[LAK with a full core hole on r2SCAN geometries] amorphous In-Ga-Zn oxide (In:Ga:Zn = 2:1:3), O atom (neighbours Zn at 2.01 Å (which has 4 O), In at 2.19 Å (6 O), In at 2.21 Å (6 O), In at 2.23 Å (6 O)), defect-free, quenched sample 1, 1 eV broadening, energy scale calibrated to ZnO's measured peak (remark: such values missed their lab check; a learned potential made the glass): O K-edge onset energy (σ = 0.25 Mb) = 531.81 eV, normalized first moment of the O K-edge XAS spectrum over 528–548 eV = 538.08 eV, location of the 1st of 3 maxima in the O K-edge absorption cross-section = 533.2 eV, O K-edge NEXAFS peak energy (2nd peak out of 3) = 535.5 eV, hν at O K-edge XAS peak 3 of 3 = 538.8 eV
[r2SCAN+rVV10] bare (0001)-oriented Co, band of the Mo-O stretch of O bonded to Co and Mo (one mode per cell) at the reacting site after the step MoO2Cl2 → MoO2Cl* + Cl*, 0.8 nm² surface cell (remark: such values missed their lab check in r2SCAN+rVV10; the product may have lower forms): harmonic vibrational wavenumber ν̃ = 827 cm-1
[PBEsol ΔSCF on r2SCAN+rVV10 geometries] amorphous HfO2 bearing 6.7 OH groups per square nanometer, Ge atom (bonded to 4 Cl, and to 2 O of the surface) of intact adsorbed GeCl4, coverage 0.84 × 10¹⁴ cm⁻² (remark: not checked against measurements; one small patch, and a learned potential made the glass; a 3p hole stands in for the 3d one; at best metastable, as a reacted form is lower): ΔBE(Ge 3d5/2) vs. gas-phase GeCl4 (reference Ge bonded to 4 Cl) = -2.96 eV
[r2SCAN+rVV10] hydroxylated monoclinic ZrO2(001), with 7.5 bridging OH per nm², after adsorbing 0.9 HF per nm², 1.07 nm² cell: initial mean Bader charge of surface O later bonded to 1 added H = -1.25 e, ⟨q_Bader⟩ after modification, surface O coordinated by 1 added H = -1.28 e, ⟨d(O–Zr)⟩ of the intact back bonds before modification for surface O bonded to 1 of the added H atoms = 1.991 angstrom, ⟨d(O–Zr)⟩ of the intact back bonds after modification for surface O bonded to 1 of the added H atoms = 2.179 angstrom
[rev-vdW-DF2] conversion of adsorbed CH3OH to adsorbed CH2OH plus adsorbed hydrogen on Ru(10-15) covered beforehand by 0.6 p-cymene per nm², 1.69 nm² cell, cymene: p-cymene (remark: this method missed its lab check on clean surfaces' barriers; the search may have missed a lower arrangement of the layer; the clean surface's cell may differ in width): ΔΔE_TS (covered − clean, each vs. gas phase) = 0.04 eV
[DFT (PBEsol)] otherwise H-covered Si(001)-2×1, band of the C-Si stretch of SiH2 bonded to C and Cl (mixed with the Si-C stretch of C bonded to four Si; one mode per cell) at the reacting site after the step SiH2Cl2(g) → SiH2Cl* + Cl* (at the two atoms of one dimer (bare Si and bare C)), 2.4 nm² cell (remark: the product may have lower forms): average length of the bonds undergoing the stretching vibration = 1.889 angstrom
[r2SCAN+rVV10 on r2SCAN geometries] Ni_i in amorphous Ta3N5, for q = 0, averaged over cells with only the lowest-energy site of each counted (remark: not checked against measurements; a learned potential made the glass; charge or spin leaves the guest in some cells; an electronic state is unsure): heat of solution relative to bulk Ni = -0.14 eV, solution energy relative to an isolated Ni atom = -4.98 eV
[B3LYP-D4/C-PCM] the first transition state in the aqueous cleavage of the Si-O bond of SiH(CH3)2-OSiH3 (a cluster model of a silylated oxide or low-k film) by F⁻, 3 further explicit waters, etchant at 1 mol/L, associative path; at this point: Si-F forms: d(Si–O) for the bond to the leaving group = 1.762 angstrom, magnitude of the imaginary frequency ν‡ = 86 cm-1, incipient Si–F bond length = 2.218 angstrom, attack angle relative to the bond to the leaving group = 170 °
[RPBE//rev-vdW-DF2] CH2CH2OH(ads) on Rh(111) with an initial acetylacetonate coverage of 1.9 per nm², 1.57 nm² cell, acac: acetylacetonate (remark: the same calculation in rev-vdW-DF2 missed its lab check on clean surfaces): reaction energy to form it from the gases CH4, H2O and H2 = 2.77 eV
[DFT (r2SCAN)] low-density amorphous InGaZnO4 (5.53 g/cm³), Ga atom (bonded to 4 O; 3.96 Å from the defect) at an O vacancy holding two H (charge 0; as two H on metals; the missing O was bonded to 3 In and 1 Ga; nearest metals Ga at 1.9 Å, In at 2.3 Å, In at 2.4 Å, In at 2.8 Å and Zn at 3.3 Å) (remark: not checked against measurements; a learned potential made the glass; includes a lasting rearrangement of the glass; with the core hole its sign may differ): initial-state contribution to the Ga 1s binding energy shift from the average over Ga atoms in the defect-free film = -0.02 eV, change in the atom's initial-state Ga 1s binding energy on introducing the defect = -0.02 eV
[(RPA+rSE)@PBEsol//r2SCAN+rVV10] initially bare bixbyite Y2O3(111) after replacing 6.2 O per nm² with S, reaction O(surface) + H2S(g) → S(surface) + H2O(g), 1.94 nm² supercell (remark: not checked against measurements; a rebuilt layer, which a real surface needn't reach; rSE may overbind here): coverage-averaged reaction energy, 0 → this coverage = 0.30 eV
[RPBE] a 4-atom Mg cluster on bare RuO2(110), lowest form found, unreacted with the surface (remark: the same calculation in r2SCAN+rVV10 missed its lab check; rests on an intact structure that is metastable against reacting with the surface; the slab's magnetism may be an artefact): Eb = [n E_adatom/slab − E_cluster/slab − (n − 1) E_slab]/n = -0.02 eV, energy cost of splitting off one atom as an isolated adatom = 0.09 eV, energy per atom relative to the bulk metal = -1.16 eV, energy released per atom on forming the adsorbed cluster from free gas-phase atoms (positive if exothermic) = 2.49 eV, fragmentation energy into adsorbed clusters of 2 and 2 atoms = -0.29 eV